First-principles data

gaseous Si(SiH3)Cl2, name: dichloro(silyl)silicon; binary-encounter-Bethe (BEB) theory on G0W0 levels//ωB97X-D3(BJ) (remark: not checked against measurements); σ_ion (total, electron impact, 70 eV) 14.8 Å²; σ_ion (total, electron impact, 100 eV) 13.8 Å²; σ_ion (total, electron impact, 200 eV) 10.3 Å²; σ_ion (total, electron impact, 500 eV) 5.74 Å²; σ_ion (total, electron impact, 1000 eV) 3.40 Å²
gas-phase dissociative electron attachment e⁻ + PGMEA → CH3OCH2CH(O)CH3 + CH3CO⁻, parent molecule: 1-methoxy-2-propyl acetate; CCSD(T)//ωB97X-D3(BJ) (remark: not checked against measurements); thermodynamic threshold (T = 0 K) 3.88 eV
gas-phase reaction TaHF4 + H2 → TaH2F3 + HF; transition-state theory with Eckart tunneling on CCSD(T)//ωB97X-D3(BJ) (remark: the same calculation in ωB97M-V missed its lab check on rates; its basis overbinds saddles with such heavy atoms, so the barrier is probably too low); log10 of the bimolecular rate constant in cm³/(molecule·s) at 100 °C (high-pressure limit) -34.8; log10 of the bimolecular rate constant in cm³/(molecule·s) at 200 °C (high-pressure limit) -29.9; log10 of the bimolecular rate constant in cm³/(molecule·s) at 300 °C (high-pressure limit) -26.8; log10 of the bimolecular rate constant in cm³/(molecule·s) at 400 °C (high-pressure limit) -24.5
the transition state of the gas-phase insertion WH2Cp2 + GeH2 → WH(GeH3)Cp2, singlet path; ωB97X-D3(BJ); imaginary-mode wavenumber (magnitude) 746 cm^-1; sum of Hirshfeld charges on the atoms of the first reactant 0.31 e
baddeleyite (ZrO2), Ca_Zr–Cl_O center, charge 0, spin 1/2, on the O site with 3 Zr at a mean 2.09 Å, about C1 symmetry, nucleus: O with 3 Zr at 2.06 to 2.18 Å, 2.44 Å from the atom with the most spin; r²SCAN on HSE06 geometries (remark: this charge is never the stable one); spin-up minus spin-down electron count in the atom's Voronoi cell 0.102 electrons
the aqueous cleavage of the Si-N bond of Si(OSiH3)3-NHSiH3 (a cluster model of silicon oxynitride) by water (helped by NH3), 3 further explicit waters, etchant at 1 mol/L, associative path; ωB97M-V/C-PCM//B3LYP-D4 (remark: this method missed its lab check); ΔG_TS4 relative to the sum of the isolated reactants (Si-N scission, T = 25 °C) 33.5 kJ mol⁻¹; ΔG(separated reactants → product complex) at 25 °C 6.3 kJ mol⁻¹
a free-standing (111) film of 6 cation layers cut from polar orthorhombic (Pca21) ZrO2, polar axis c, with 1 × (OH⁻ added on the positive face and H⁺ added on the negative face), doped with 1 La for Zr and 1 interstitial H per 46 Å² cell, dopants in the middle layers; PBEsol on r²SCAN+rVV10 geometries (remark: not checked against measurements); energy of solution of hexagonal La2O3 with uptake of H2O and formation of monoclinic ZrO2 0.252 eV per La
indium zinc oxide (amorphous, 1 In per 2 Zn), O atom (bonded to 2 In and 2 Zn; 3.44 Å from the defect) at interstitial H (charge -1; as a hydroxyl; nearest metals In at 2.5 Å, In at 2.6 Å, In at 2.8 Å, In at 2.9 Å and In at 3.3 Å); LAK on r²SCAN geometries (remark: such values missed their lab check; a learned potential made the glass; metals trap two of the electrons, and in HSE06 such forms are almost never as stable as charge +1; includes a lasting rearrangement of the glass); electric quadrupole coupling constant C_Q of the O-17 nucleus 2.56 MHz
Fd-3m diamond containing 2.8×10²¹ cm⁻³ of substitutional Sb (1.56% of all C sites), periodic dopants in the neutral charge state, lattice vectors of the r2SCAN-relaxed undoped host, spin-orbit effects omitted; r2SCAN meta-GGA (remark: not checked against measurements); Fermi energy referenced to the CBM (RBA, dopant-free host, same electron density) 0.421 eV; N(EF) of the undoped host with rigid bands filled to the same electron concentration 1.1e+22 per eV per cm³
AlH3(N(CH3)3) adsorbed on Al-terminated Al3Ta(110) precovered with 17.9 Ta per nm², periodic surface cell of 1.4 square nanometres; r²SCAN+rVV10//rev-vdW-DF2 (remark: the same calculation in rev-vdW-DF2 missed its lab check on clean surfaces; a bond is so stretched that an adsorbate may be little more than its pieces; an adsorbed state may be short-lived; it may split as it lands); adsorption energy (negative values indicate binding) -4.70 eV; coverage-induced change in adsorption energy from the clean surface (positive if weaker) -2.87 eV
N_O near the a-SiO2/a-InGaZnO4 interface, distance to interface 1 = 5.5 Å, in a-SiO2, Si coordination number 2; HISS (remark: one site in one model; the same calculation in HSE06 missed its lab check); Et − Ev (0/-1), a-InGaZnO4 3.52 eV
V_Ga near the interface of SiO2 on the polar faces of GaN, interface 2: N-polar GaN(000-1) against SiO2, site 1.2 Å into GaN with 4 N neighbours; HSE06 hybrid DFT (remark: one site in one model; a metastable level; the defect moves or rebonds away from this site; not converged with the cell's size; an unsure charge correction; this method missed its lab check; includes rebonding); Franck–Condon (vertical) charge transition level, -2 → -3, above the GaN valence band edge 3.30 eV; Franck-Condon relaxation energy in charge state -3 after the vertical transition from -2 1.29 eV; Franck–Condon (vertical) charge transition level, -3 → -2, above the GaN valence band edge 0.97 eV; Franck-Condon relaxation energy in charge state -2 after the vertical transition from -3 1.04 eV; ΔQ (-2/-3) 6.3 amu^½ Å